First-principles data

formula & symmetry & system & functional & cell volume per atom [Å³/atom] \\
\hline
Cs2K2PSb3Zn4 & Cm, no. 8 & uniaxially strained by +1.6% along [001] & SevenNet-0+D3(BJ) (machine-learned potential) & 30.9 \\